Be2V intermetallic (P63/mmc, #194), in the Be2Mo lattice; PBEsol; ρ(300 K): 38.7 uOhm cm